Simulation summary

We ran HSE06 on SrHgPaBr$_{6}$ in P$\bar{3}$1c and found that its calculated band-gap energy is 2.61 eV.

We ran r2SCAN on Sr$_{2}$PtZn$_{2}$ in C2/m and found that its ε′(633 nm) is -3.3 and its imaginary part of the dielectric constant at a wavelength of 633 nm is 11.

When CsK$_{2}$TlI$_{4}$ in P2/m is calculated with r2SCAN+rVV10, the atomic volume is 46.0 Å³ per atom.

When Ti3Nb13 in Amm2 is calculated with r2SCAN, the imaginary dielectric function ε$_{2}$ (interband only) at 3 eV is 17 and the imaginary dielectric function ε$_{2}$ (interband only) at 5 eV is 15.

We ran r2SCAN+rVV10 on Na$_{4}$NdSm$_{3}$Se$_{8}$ in R$\bar{3}$m and found that its electron DOS effective mass is 1.1 mₑ, its N$_{c}$ at 300 K is 2.9e+19 cm^-3, its energy difference between the first and second conduction bands is 0.00 eV, its hole mass is 1.0 mₑ, its density of states effective mass of holes is 2.3 mₑ and its N$_{V}$ (300 K) is 9e+19 cm^-3.

We ran r2SCAN on Sr$_{2}$CoScPO$_{3}$ in P4/nmm and found that its DOS(E$_{F}$) is 0.11 per eV per atom.

We ran r2SCAN on FeRh$_{4}$Ge$_{2}$ in R$\bar{3}$m and found that its free-carrier plasma frequency is 3.93 eV, its root-mean-square Fermi velocity is 5.31 ×10⁵ m/s, its ρ$_{0}$ × λ is 21.4 ×10⁻¹⁶ Ω m², its lowest Drude plasma frequency is 3.66 eV, its ω$_{p}$,max is 4.06 eV and its product of bulk resistivity and mean free path (ρ$_{0λ}$) along the optimal axis is 20.1 ×10⁻¹⁶ Ω m².

When monoclinic HfRbSe2F in P21/m, No. 11 is calculated with r2SCAN+rVV10, the atomic volume is 26.2 Å³ per atom.

When Cs$_{4}$CdCl$_{6}$ in R$\bar{3}$c is calculated with r2SCAN+rVV10, the distance to the convex hull is 6 meV per atom, the cohesive energy of the solid is 3.24 eV atom⁻¹ and the ρ$_{calc}$ is 3.69 g/cm³.

When KMnBr$_{3}$ in Pnma is calculated with r2SCAN+U+rVV10 shifted to the HSE06 gap, the refractive index extrapolated to infinite wavelength is 1.85, the electronic part of the relative permittivity (ε$_{el}$) is 3.43, the real part of the complex refractive index at 589 nm is 1.89, the optical birefringence (λ → ∞) is 0.014, the birefringence (λ = 589 nm) is 0.016 and the Abbe number is 32.

When LiRaAs in P6$_{3}$/mmc is calculated with HSE06, the calculated band-gap energy is 1.30 eV.

We ran r2SCAN on YCuMg30O32 in P4/mmm and found that its formation energy is -2.90 eV atom⁻¹.